the gas-phase dissociative ionization e⁻ + MgCl(NEt2) → Mg(NEt2)⁺ (rearranged) + Cl + 2 e⁻ was studied in ωB97M-V//ωB97X-D3(BJ) (remark: not checked against measurements), where its thermochemical threshold energy at 0 K equals 11.47 eV.
a 3-atom rhodium cluster supported on monolayer PtSe2 in the 1T phase (lowest form found, unreacted with the surface) was studied in r2SCAN+rVV10 (remark: this method missed its lab check; rests on an intact structure that is metastable against reacting with the surface; the flat form isn't level), where its binding energy per atom against isolated adatoms (positive if bound) equals 0.46 eV, its energy to detach one atom as an isolated adatom equals 0.91 eV, its energy per atom relative to the bulk metal equals 2.39 eV and its binding energy per atom against free atoms (positive if bound) equals 3.40 eV.